Q: What does r2SCAN+rVV10 give for Ca3SiO (I4_1/a, No. 88)?
A: The calculated density is 2.21 g/cm^3, the energy relative to the most stable decomposition products is 223 meV atom⁻¹ and the cohesive energy per atom is 4.31 eV atom⁻¹.

Q: What does r2SCAN give for Li7Zr16N24 (Pmmm, No. 47)?
A: The calculated density is 5.44 g/cm^3, the energy relative to the most stable decomposition products is 36 meV atom⁻¹, the cohesive energy per atom is 6.28 eV atom⁻¹ and the density of states at the Fermi energy is 0.15 per eV per atom.